Formula; Symmetry; System; Functional; DOS near EF (about ±0.4 eV) [states/eV per atom]
TiNi₂ZnAl₄ intermetallic; I4/mmm; Zr at the Ti position (ZrTi), 1/4 substitution; r2SCAN+SOC; 0.401
rubidium oxide RbO₈; P4/mmm; -; vdW-DF3-opt1; 0.402
Zr₃Co₂Ga₄ intermetallic; P6̄; -; r2SCAN+rVV10; 0.503
W2Ir9Pt; P4/mmm; neutral W vacancy, 48-atom cell; GAM; 0.824
W4Mo; I4/m; neutral W-on-Mo antisite, 25-atom cell; DFT-HSE06; 0.370
YbGa₂Al₂ intermetallic; I4/mmm; neutral Al-on-Yb antisite (AlYb), cell size N_atoms = 25; DFT-HSE06; 0.262
CaPdAu intermetallic; C2/m; neutral Au-on-Ca antisite (AuCa), cell size N_atoms = 36; r2SCAN+D3(BJ); 0.330
Mg12RhIn3; P4/mmm; -; DFT (LDA); 0.441